DFT results

We ran MACE-MPA-0 (machine-learned potential) on Mn6SSe4Te (space group P3m1) and found that its volume per atom is 27.1 Å3/atom.
We ran r²SCAN on scandium(III) telluride (Sc2Te3) (space group Fddd) ((100) plane strained biaxially by +0.5%) and found that its strain energy per atom is 0.330 meV/atom and its average of the two in-plane principal stresses (tension taken as positive) is 0.394 GPa.
We ran HSE06 on SnSi6C3Ge4 (space group R3m) and found that its DOS within ~0.4 eV of EF is 0.049 states/eV per atom.
When NaMgAsO4 (space group I-4) is calculated with r²SCAN, the me* is 0.49 mₑ.
We ran r²SCAN on VFe2B4 (space group Immm) (remark: doubtful: it includes the strain energy of another functional's geometry) and found that its E_f is -0.47 eV/atom.
We ran rVV10 on C32H22CuN8O4S4 (space group P1) (remark: doubtful) and found that its me* is 2.77 mₑ.
We ran LDA on Rb2TeO2F4 (space group I4/m) (-2.25% axial strain in the [100] direction) and found that its axial stress under uniaxial loading (tensile positive) is -0.556 GPa.
When Ag2CuSn (space group Fm-3m) (at 4 GPa) is calculated with PBEsol, the DOS within ~0.2 eV of EF is 0.223 states/eV per atom and the Fermi velocity averaged over the Fermi surface is 11.63 10⁵ m/s.